DFT results

wurtzite GaN [P6_3mc, No. 186], B at the Ga position neighboring interstitial Ga (B_Ga–Ga_i), charge 0, spin 1/2, about Cs symmetry, nucleus: N with 1 B at 1.32 Å and 2 Ga at 1.88 Å, with the most spin
functional: PBEsol on HSE06 geometries
isotropic ¹⁴N hfcc: 9.36 MHz
axial part b of the ¹⁴N hyperfine interaction (A∥ = a_iso + 2b): 15.1 MHz
spin-up minus spin-down electron count in the atom's Voronoi cell: 0.285 electrons

wurtzite AlN, Na at the Al position (NaAl), charge +1, spin 3/2, about C3v symmetry, nucleus: N with 4 Al at 1.88 to 1.90 Å, 5.12 Å from the atom with the most spin, mean of 3 alike
functional: hybrid DFT (HSE06)
isotropic ¹⁴N hfcc: 0.27 MHz
axial part b of the ¹⁴N hyperfine interaction (A∥ = a_iso + 2b): 0.36 MHz
¹⁴N quadrupole coupling constant e²qQ/h: 0.06 MHz
spin-up minus spin-down electron count in the atom's Voronoi cell: 0.018 electrons
s-projected spin magnetization within the atom's PAW sphere: 0.001 electrons
p contribution to the site's PAW-sphere spin magnetisation: 0.013 electrons

beta-Si3N4 [P63/m], Hf on Si's site next to Si on N's site, charge -2, spin 1/2, on the N site with 3 Si at a mean 1.74 Å, about C1 symmetry, nucleus: N with 3 Si at 1.74 to 1.75 Å, 2.79 Å from the atom with the most spin
functional: PBEsol on HSE06 geometries
isotropic ¹⁴N hfcc: 9.65 MHz
axial part b of the ¹⁴N hyperfine interaction (A∥ = a_iso + 2b): 1.88 MHz
¹⁴N quadrupole coupling constant e²qQ/h: -2.15 MHz
spin-up minus spin-down electron count in the atom's Voronoi cell: 0.045 electrons

monoclinic HfO2 [P21/c], N on O's site next to Sc on Hf's site, charge -1, spin 1/2, on the O site with 4 Hf at a mean 2.20 Å, about C1 symmetry, nucleus: N with 3 Hf at 2.13 to 2.19 Å and 1 Sc at 2.53 Å, part of the defect and with the most spin
functional: hybrid DFT (HSE06)
remark: this charge is never the stable one
isotropic ¹⁴N hfcc: 16.1 MHz
axial part b of the ¹⁴N hyperfine interaction (A∥ = a_iso + 2b): 35.7 MHz
¹⁴N quadrupole coupling constant e²qQ/h: 6.24 MHz
EFG asymmetry parameter η: 0.04
spin-up minus spin-down electron count in the atom's Voronoi cell: 0.803 electrons
s-projected spin magnetization within the atom's PAW sphere: 0.016 electrons

h-BN [P63/mmc], Be on B's site next to Be on B's site, at the measured lattice, charge +1, spin 3/2, about C1 symmetry, nucleus: N with 2 B at 1.45 Å and 1 Be at 1.66 Å, 2.68 Å from the atom with the most spin
functional: r2SCAN on HSE06 geometries
remark: in a test radical the isotropic part was over 25% off the all-electron value
isotropic ¹⁴N hfcc: 10.7 MHz
axial part b of the ¹⁴N hyperfine interaction (A∥ = a_iso + 2b): 7.00 MHz

InGaZnO4 [P2/m], N on O's site next to W on In's site, Ga and Zn ordered in rows, charge +1, spin 1/2, on the In site with 6 O at a mean 2.19 Å and the O site with 1 Ga and 3 In at a mean 2.15 Å, about Cs symmetry, nucleus: N with 1 W at 1.80 Å, 1 Ga at 2.04 Å and 2 In at 2.37 Å, part of the defect, 1.8 Å from the atom with the most spin
functional: DD-PBE0 on HSE06 geometries
remark: sensitive to the k-mesh
isotropic ¹⁴N hfcc: -3.36 MHz
axial part b of the ¹⁴N hyperfine interaction (A∥ = a_iso + 2b): 1.40 MHz
¹⁴N quadrupole coupling constant e²qQ/h: -1.97 MHz
spin-up minus spin-down electron count in the atom's Voronoi cell: -0.035 electrons

cubic Y2O3 [Ia-3, No. 206], Ca at the Y position neighboring N at the O position (CaY–NO), charge +2, spin 1, on the Y site with 6 O at a mean 2.28 Å, about C1 symmetry, nucleus: N with 1 O at 1.26 Å, 1 Ca at 2.45 Å and 2 Y at 2.67 to 2.70 Å, part of the defect and with the most spin
functional: DD-PBE0 on HSE06 geometries
isotropic ¹⁴N hfcc: 20.1 MHz
axial part b of the ¹⁴N hyperfine interaction (A∥ = a_iso + 2b): -18.5 MHz
¹⁴N quadrupole coupling constant e²qQ/h: 1.98 MHz
spin-up minus spin-down electron count in the atom's Voronoi cell: 1.323 electrons

ZrSiO4 [I41/amd], Al on Si's site next to N on O's site, charge +3, spin 1/2, about C1 symmetry, nucleus: N with 1 O at 1.16 Å, part of the defect and with the most spin
functional: hybrid DFT (HSE06)
isotropic ¹⁴N hfcc: 20.4 MHz
axial part b of the ¹⁴N hyperfine interaction (A∥ = a_iso + 2b): 42.1 MHz
¹⁴N quadrupole coupling constant e²qQ/h: 7.41 MHz
EFG asymmetry parameter η: 0.35
spin-up minus spin-down electron count in the atom's Voronoi cell: 0.705 electrons
s-projected spin magnetization within the atom's PAW sphere: 0.015 electrons

Si2N2O [Cmc2_1, No. 36], Ni at the Si position (NiSi), charge -2, spin 1, about C1 symmetry, nucleus: N with 2 Si at 1.64 to 1.65 Å and 1 Ni at 1.93 Å, 1.93 Å from the atom with the most spin
functional: PBEsol on HSE06 geometries
isotropic ¹⁴N hfcc: 2.49 MHz
axial part b of the ¹⁴N hyperfine interaction (A∥ = a_iso + 2b): 1.75 MHz
spin-up minus spin-down electron count in the atom's Voronoi cell: 0.071 electrons

m-ZrO2, Ca at the Zr position neighboring N at the O position (CaZr–NO), charge +2, spin 1/2, on the O site with 3 Zr at a mean 2.09 Å, about C1 symmetry, nucleus: N with 2 O at 1.33 to 1.37 Å, 2 Zr at 2.48 to 2.58 Å and 1 Ca at 2.94 Å, part of the defect and with the most spin
functional: DD-PBE0 on HSE06 geometries
isotropic ¹⁴N hfcc: 38.0 MHz
axial part b of the ¹⁴N hyperfine interaction (A∥ = a_iso + 2b): 39.6 MHz
¹⁴N quadrupole coupling constant e²qQ/h: 4.90 MHz
spin-up minus spin-down electron count in the atom's Voronoi cell: 0.640 electrons

corundum (Al2O3), Ge at the Al position neighboring N at the O position (GeAl–NO), charge -1, spin 1/2, about C1 symmetry, nucleus: N with 1 Ge at 1.79 Å and 3 Al at 1.84 to 1.93 Å, part of the defect, 1.79 Å from the atom with the most spin
functional: r2SCAN on HSE06 geometries
remark: this charge is never the stable one; in a test radical the isotropic part was over 25% off the all-electron value
isotropic ¹⁴N hfcc: 28.1 MHz
axial part b of the ¹⁴N hyperfine interaction (A∥ = a_iso + 2b): 5.67 MHz

HfZrO4 (hafnium zirconium oxide) [Pc, No. 7], N at the O position neighboring Sr at the Hf position (NO–SrHf), polar orthorhombic phase, Hf and Zr in alternate (001) planes, charge +2, spin 1/2, on the O site with 2 Hf and 1 Zr at a mean 2.11 Å, about C1 symmetry, nucleus: N with 2 O at 1.32 to 1.35 Å, 1 Zr at 2.23 Å, 1 Sr at 2.53 Å and 1 Hf at 2.65 Å, part of the defect and with the most spin
functional: PBEsol on HSE06 geometries
isotropic ¹⁴N hfcc: 19.8 MHz
axial part b of the ¹⁴N hyperfine interaction (A∥ = a_iso + 2b): 30.0 MHz
¹⁴N quadrupole coupling constant e²qQ/h: 4.78 MHz
spin-up minus spin-down electron count in the atom's Voronoi cell: 0.500 electrons

periclase (MgO), Al at the Mg position neighboring N at the O position (AlMg–NO), charge +1, spin 1/2, about C2v symmetry, nucleus: N with 1 Al at 1.98 Å and 5 Mg at 2.15 to 2.24 Å, part of the defect and with the most spin
functional: r2SCAN on HSE06 geometries
remark: in a test radical the isotropic part was over 25% off the all-electron value
isotropic ¹⁴N hfcc: 36.3 MHz
axial part b of the ¹⁴N hyperfine interaction (A∥ = a_iso + 2b): 35.4 MHz